Compound	Symmetry	Case	Method	Remark	Result
zincblende AlAs	F-43m	H_i center, q = +1, no scattering by free electrons or holes	PBEsol (partly with r²SCAN force constants) + T-matrix and Boltzmann transport	the same calculation in r2SCAN missed its lab check on dopants that give free carriers; the defect's scattering is probably a little low; rough, as an atom is too loosely held to be harmonic	concentration of defects at which the phonon thermal conductivity at 300 K falls by 10% 1.2e+18 cm⁻³; concentration of defects at which the phonon thermal conductivity at 300 K falls by 50% 3.1e+19 cm⁻³
amorphous 3:1:2 indium-gallium-zinc oxide	-	Ga atom (bonded to 5 O at 1.81 to 2.06 Å), quenched structure 7, no defects	LAK on r²SCAN geometries	such values missed their lab check; a learned potential made the glass	nuclear quadrupole coupling constant C_Q of ⁷¹Ga -13.3 MHz
hydroxylated bixbyite Y2O3(111) substrate with 3.1 × 10¹⁴ bridging OH groups/cm²	-	surface Y atom (bonded to 6 O, and to Cl of the adsorbate; 1.6 Å below the adsorbate-free surface's top heavy atom) beside the adsorbed product of the step O-H* + HfCl4 → O-HfCl3* + HCl, coverage 0.52 × 10¹⁴ cm⁻²	HSE06 ΔSCF on r²SCAN+rVV10 geometries	its lab check passed, but had no case like this; its calibration, in a metal, may not carry over; the product may have lower forms; less sure for a transition metal in a compound	Y 3d5/2 core ionization energy (relative to the vacuum level of the surface with no adsorbate, calibrated using one experimental peak) 160.25 eV
amorphous In-Ga oxide (In:Ga = 2:1)	-	O atom (bonded to 3 In and 1 Ga; 3.22 Å from the defect) at an O vacancy (charge +2; the missing O was bonded to 3 In and 1 Ga; nearest metals Ga at 2.1 Å, In at 2.2 Å, In at 2.6 Å, In at 2.6 Å and Ga at 3.3 Å)	LAK on r²SCAN geometries	such values missed their lab check; a learned potential made the glass	C_Q(¹⁷O) 3.12 MHz